First-principles data

Within PBEsol on rescaled r2SCAN geometries, a free-standing 0.62 nm diameter [111] nanowire of ZrN (Fm-3m) (20 atoms per repeat, as Zr10N10, 300 K, current along the wire) (remark: not checked against measurements; gapped, so only thermal carriers conduct and the value is very unsure) is found to have a conductance in the ballistic limit of 0.459 G₀, a ballistic conductance per unit cross-sectional area of 0.119 ×10¹⁵ S/m², a specific ballistic conductance (G/A) divided by its bulk value of 0.101, a CRTA conductivity divided by the bulk value at identical τ of 0.0268 and a majority-spin fraction of the ballistic conductance of 30 %. Within HSE06, boron in an interstitial position (B_i) in elemental silicon-I (net spin 0 μB at charge +1 and 1 μB at charge 0) (remark: one charge is never the lowest (negative U); such values missed their lab check) is found to have a reorganization energy in charge state +1, from the optimized geometry of charge state 0 of 0.72 eV, a Huang-Rhys parameter for charge state +1, from the relaxed geometry of charge state 0 of 25, an effective vibrational energy ħΩ of the charge +1 state along the +1/0 configuration coordinate of 29 meV, an effective vibrational energy ħΩ of the charge 0 state along the +1/0 configuration coordinate of 21 meV and a PL FWHM (0 K, hole capture, initial charge 0) of 0.16 eV. the reaction AlH(EtCp)* → AlH* + (EtCp)* on Al/Ir-terminated IrAl(110) was studied in r2SCAN+rVV10//rev-vdW-DF2 (remark: this method puts whole depositions too far uphill), where its ΔE_rxn (species adsorbed separately) equals 0.18 eV. An O atom (bonded to 2 In, 1 Ga and 1 Zn; 3.84 Å from the defect) at interstitial H (charge -1; as a hydroxyl; nearest metals Ga at 2.4 Å, Zn at 2.6 Å, In at 2.7 Å, Ga at 2.8 Å and In at 2.9 Å) in amorphous In-Ga-Zn-O (In:Ga:Zn = 3:2:1) was studied in r²SCAN (remark: such values missed their lab check; a learned potential made the glass; it may ionize in a larger cell; metals trap two of the electrons, and in HSE06 such forms are almost never as stable as charge +1), where its NQCC C_Q for ¹⁷O equals -1.63 MHz and its quadrupolar asymmetry equals 0.62. Within LAK on r2SCAN geometries, an O atom (bonded to 4 In; 3.64 Å from the defect) at interstitial H (charge -1; as a hydroxyl; nearest metals In at 2.6 Å, In at 2.7 Å, In at 2.8 Å, In at 2.9 Å and In at 3.0 Å) in In2O3 with an amorphous structure (remark: such values missed their lab check; a learned potential made the glass; metals trap two of the electrons, and in HSE06 such forms are almost never as stable as charge +1; includes a lasting rearrangement of the glass) is found to have a NQCC C_Q for ¹⁷O of -2.12 MHz. Within LAK with a full core hole on r2SCAN geometries, an O atom (neighbours Zn at 1.95 Å (which has 4 O), Ga at 1.99 Å (5 O), In at 2.10 Å (5 O)) in amorphous In-Ga-Zn-O (In:Ga:Zn = 4:2:3) (defect-free, quenched sample 2, 1 eV broadening, energy scale calibrated to ZnO's measured peak) (remark: such values missed their lab check; a learned potential made the glass) is found to have an O K-edge onset energy (σ = 0.25 Mb) of 531.10 eV, an E_centroid (O K-edge XAS, 528–548 eV) of 538.25 eV, an energy position of peak 1 of 4 in the O K-edge X-ray absorption near-edge structure of 536.5 eV, an energy of the 2nd of 4 peaks in the O K-edge XANES of 538.9 eV, an energy position of peak 3 of 4 in the O K-edge absorption spectrum of 543.2 eV and an O K-edge XAS peak position (4th of 4 peaks) of 546.7 eV. Within r²SCAN, an In atom (neighbours O at 2.12, 2.18, 2.23, 2.28 and 2.30 Å; H at 1.91 Å; nearest metal In at 3.15 Å; 1.91 Å from the defect) at interstitial H (charge -1; as H on metal; nearest metals In at 1.9 Å, In at 1.9 Å, In at 3.0 Å, In at 3.1 Å and In at 3.4 Å) in amorphous InZnO_x (In/Zn = 2/1) (remark: not checked against measurements; a learned potential made the glass; the structure isn't a minimum in HSE06; usually not the lowest form at this charge; without the cell's charged background, about 0.2 eV higher per unit of positive charge; with the core hole its sign may differ) is found to have an initial-state In 1s core-level shift (CLS) from the mean In binding energy in the defect-free film of 0.07 eV and an In 1s binding energy shift in the initial-state approximation, relative to the same atom without the defect of -0.21 eV. Within HSE06 (relaxed in HSE06), amorphous gallium zinc oxide (1:1 Ga:Zn) with one O replaced by N (at an O site originally bonded to Ga at 1.84 Å, Ga at 1.89 Å, Zn at 1.91 Å) (remark: a learned potential made the glass; not checked against measurements, and a related check on crystals missed; the RPA puts such levels lower in energy; one site in one model) is found to have a (1+/1−) thermodynamic transition level below the conduction band edge of 1.34 eV.